Computed values

## lithium ferrite in No. 212
r2SCAN with the gap of HSE06, with independent particles results
film's extinction coefficient k at 193 nm: 1.49
film's refractive index n at 193 nm: 1.88